Computed values

r²SCAN gives molybdenum solute at the Σ3[1-10](112) symmetrical tilt grain boundary in body-centered cubic tungsten (most stable site, one solute atom per 0.74 nm²) a solute-to-nearest-W distance for the Mo solute of 2.71 angstrom, a Q_Bader(Mo solute) of 0.13 e and a V_Voronoi of the Mo solute of 16.2 Å³.